Compound	Space group	Case	Method	Remark	Result
monoclinic hafnium dioxide	P21/c, #14	substitutional carbon impurity at the oxygen site next to a hydrogen interstitial, at the O site with 3 Hf neighbors (average distance 2.08 Å), spin moment 0 μB in the +3 charge state and 1 μB in the +2 charge state, with the +3 charge state in a metastable structure	DD-r2SCAN	it has rearranged away from the named sites; one charge is never the lowest (negative U); from an extrapolated curve; such values missed their lab check	relaxation energy (charge +2, from the geometry of charge +3) 4.18 eV
IGZO	P2/m, #10	substitutional sulfur impurity at the oxygen site, cation-ordered structure, O site coordinated by 1 Ga + 3 In, average distance 2.15 Å, total magnetic moment 1 μB for q = +1 and 0 μB for q = 0, metastable configuration for q = +1	hybrid DFT (HSE06)	one charge is never the lowest (negative U); from an extrapolated curve; such values missed their lab check	relaxation energy (charge +1, from the geometry of charge 0) 0.71 eV; Huang Rhys factor (charge +1, from the geometry of charge 0) 24
β-Ga2O3	C2/m	C on O's site, on the O site with 3 Ga neighbours at a mean 1.91 Å, net spin 1 μB at charge +3 and 0 μB at charge +2, in a metastable form at charge +3	DFT (r2SCAN)	it has rearranged away from the named sites; one charge is never the lowest (negative U); such values missed their lab check	relaxation energy (charge +3, from the geometry of charge +2) 1.13 eV; Huang Rhys factor (charge +3, from the geometry of charge +2) 32; effective phonon energy (charge +3, along the +3/+2 configuration coordinate) 30 meV; relaxation energy (charge +2, from the geometry of charge +3) 1.34 eV; Huang Rhys factor (charge +2, from the geometry of charge +3) 33; effective phonon energy (charge +2, along the +3/+2 configuration coordinate) 36 meV
diamond cubic silicon	-	tellurium-vacancy complex, total magnetic moment 1 μB for q = +1 and 2 μB for q = 0	DFT (r2SCAN)	the spin is unsure; such values missed their lab check	relaxation energy (charge +1, from the geometry of charge 0) 0.14 eV; Huang Rhys factor (charge +1, from the geometry of charge 0) 11; effective phonon energy (charge +1, along the +1/0 configuration coordinate) 12 meV; relaxation energy (charge 0, from the geometry of charge +1) 0.18 eV; Huang Rhys factor (charge 0, from the geometry of charge +1) 14; effective phonon energy (charge 0, along the +1/0 configuration coordinate) 14 meV